Calculated properties

- SrCN2 (strontium cyanamide) in R-3m, rhombohedral: AM05 (remark: doubtful) DOS near E_F (about ±0.2 eV) 0.117 states/eV per atom
- HfNi4Sn in F-43m, cubic: PBEsol DOS near E_F (about ±0.2 eV) 0.862 states/eV per atom
- PbSi2CGe2 in P3m1, trigonal, (0001) plane strained biaxially by +1.6%, remaining dimensions unchanged: LDA DOS near E_F (about ±0.2 eV) 0.253 states/eV per atom
- NbGa3 in I4/mmm, tetragonal: LDA DOS near E_F (about ±0.2 eV) 0.158 states/eV per atom, average band velocity magnitude at E_F 3.568 10⁵ m/s
- TaSiC2 in P63mc, hexagonal: TPSS DOS near E_F (about ±0.2 eV) 0.334 states/eV per atom
- Ag4In in P-6m2, hexagonal: PBE+D3 DOS near E_F (about ±0.2 eV) 0.245 states/eV per atom
- ordered Zr0.75Ti0.25C in Pm-3m, cubic: r2SCAN DOS near E_F (about ±0.2 eV) 0.113 states/eV per atom
- TaSTe in P-6m2, on the lattice of ReSTe: PBE+D3(BJ) DOS near E_F (about ±0.2 eV) 0.942 states/eV per atom
- Ru5Ir in P-6m2, hexagonal, ε = +2.4% along [1-100], all other strain components zero: PBEsol (remark: doubtful: the k-mesh, or the interpolation on it, may be too coarse) DOS near E_F (about ±0.2 eV) 0.830 states/eV per atom
- CoNi3Ge2Si2 in Pm, monoclinic, (001)-plane biaxial strain: +3%: PBEsol DOS near E_F (about ±0.2 eV) 0.314 states/eV per atom, total energy per atom referenced to zero strain 18.49 meV/atom, mean in-plane stress σ_∥ (positive = tensile) 7.510 GPa
- Ti2NbCN2 in P-3m1, trigonal, (0001)-plane biaxial strain: -4.5%: optB88-vdW (remark: doubtful: the k-mesh, or the interpolation on it, may be too coarse) DOS near E_F (about ±0.2 eV) 0.378 states/eV per atom
- CoAuAl6 in P-6m2, hexagonal: PBE DOS near E_F (about ±0.2 eV) 0.570 states/eV per atom
- ordered NiGe0.5Si0.5 in Pmn21, orthorhombic, uniaxially strained by -3.6% along [100]: r2SCAN DOS near E_F (about ±0.2 eV) 0.319 states/eV per atom
- Ga2AsBi in P-4m2, tetragonal: PBEsol DOS near E_F (about ±0.2 eV) 0.411 states/eV per atom
- BiTaSe4 in P-6m2, -1.5% biaxial strain in the (0001) plane: r2SCAN DOS near E_F (about ±0.2 eV) 0.698 states/eV per atom
- Pt2AgZn in Pmmm, orthorhombic, (100) plane strained biaxially by +2%, remaining dimensions unchanged: optB88-vdW DOS near E_F (about ±0.2 eV) 0.362 states/eV per atom, average band velocity magnitude at E_F 7.511 10⁵ m/s, total energy per atom referenced to zero strain 12.52 meV/atom, mean in-plane stress σ_∥ (positive = tensile) 5.978 GPa
- GeSSe in P2/m, monoclinic: SCAN (remark: doubtful) DOS near E_F (about ±0.2 eV) 0.065 states/eV per atom
- NiCuIn4 in I422, tetragonal: PBE (remark: doubtful: the k-mesh, or the interpolation on it, may be too coarse) DOS near E_F (about ±0.2 eV) 0.473 states/eV per atom
- Sn2GeSi7 in R3m, -1.5% biaxial strain in the (0001) plane: PBEsol DOS near E_F (about ±0.2 eV) 0.112 states/eV per atom, total energy per atom referenced to zero strain 5.548 meV/atom, mean in-plane stress σ_∥ (positive = tensile) -2.520 GPa
- CuSn4 in Ccce, -3% biaxial strain in the (010) plane: r2SCAN (remark: doubtful) DOS near E_F (about ±0.2 eV) 0.439 states/eV per atom, total energy per atom referenced to zero strain 6.788 meV/atom, mean in-plane stress σ_∥ (positive = tensile) -2.873 GPa
- HfMoN2 in P-6m2, -1% biaxial strain in the (0001) plane: PBE DOS near E_F (about ±0.2 eV) 0.617 states/eV per atom, total energy per atom referenced to zero strain 3.366 meV/atom, mean in-plane stress σ_∥ (positive = tensile) -4.901 GPa
- HfTaO4 in P-4m2: PBEsol DOS near E_F (about ±0.2 eV) 0.671 states/eV per atom
- Co2PtNi in Pmmm, orthorhombic: LDA DOS near E_F (about ±0.2 eV) 1.182 states/eV per atom, average band velocity magnitude at E_F 2.790 10⁵ m/s, spin polarization near the Fermi level -68.59 %, largest atomic spin magnetic moment 1.711 Bohr magnetons
- ZrMoN2 in P-3m1: SCAN DOS near E_F (about ±0.2 eV) 0.300 states/eV per atom